Calculated properties

With r2SCAN, we obtain for a Zn atom (bonded to 4 O; 2.59 Å from the defect) at an O vacancy with one H 3.7 Å away (charge -1; as H on metal; the missing O was bonded to 2 In and 2 Zn; the metals nearest to the vacant site are Zn at 1.8 Å, In at 2.0 Å, Zn at 2.3 Å, In at 2.7 Å and In at 3.4 Å) in a-In–Ga–Zn–O with cation ratio In:Ga:Zn = 5:1:6 (remark: such values missed their lab check; a learned potential made the glass; it may ionize in a larger cell; metals trap two of the electrons, and in HSE06 such forms are almost never as stable as charge +1) a ⁶⁷Zn C_Q of 21.0 MHz and a quadrupolar asymmetry parameter η_Q of 0.55.

With r2SCAN on HSE06 geometries, we obtain for Al on Ti's site next to interstitial H in tetragonal SrTiO3 (I4/mcm) (charge +1, spin 1/2, about C1 symmetry, nucleus: O with 2 Ti at 1.94 to 1.99 Å and 3 Sr at 2.63 to 2.85 Å, 5.25 Å from the atom with the most spin) (remark: some of the distortion may be the host's own; in a test radical the isotropic part was over 25% off the all-electron value) a ¹⁷O isotropic hyperfine coupling constant of -5.95 MHz and a ¹⁷O dipolar hyperfine coupling T (A∥ = a_iso + 2T) of -5.20 MHz.

With LAK on r2SCAN geometries, we obtain for a Zn atom (bonded to 4 O at 1.89 to 2.09 Å) in amorphous In-Ga-Zn oxide (In:Ga:Zn = 1:3:6) (defect-free, quenched sample 7) (remark: such values missed their lab check; a learned potential made the glass; the sign means little, as η is near 1) a ⁶⁷Zn C_Q of 26.6 MHz.

Calculations on an O atom (bonded to 3 Ga; 3.59 Å from the defect) at an O vacancy holding one H (charge -1; as H on metal; the missing O was bonded to 1 In and 2 Ga; nearest metals In at 1.9 Å, Ga at 2.0 Å, Ga at 2.8 Å, Ga at 3.5 Å and Ga at 3.6 Å) in amorphous In-Ga oxide (In:Ga = 1:5) with LAK on r2SCAN geometries (remark: such values missed their lab check; a learned potential made the glass; it may ionize in a larger cell; metals trap two of the electrons, and in HSE06 such forms are almost never as stable as charge +1) yield a C_Q(¹⁷O) of 4.80 MHz.